First-principles data

Within TASK, Al4TeS3 (space group Cm) is found to have an average electron effective mass of 0.63 m0.
Ca1 Ga2 Se4 (space group I422, #97) was studied in LDA, where its average electron effective mass equals 0.28 m0.
Within r²SCAN, Cd2 Pb1 Se3 Sr1 Te1 (space group Pm, #6) is found to have an average electron effective mass of 0.31 m0.
Fr2S3 (space group Cmc21) was studied in r²SCAN, where its average electron effective mass equals 0.67 m0.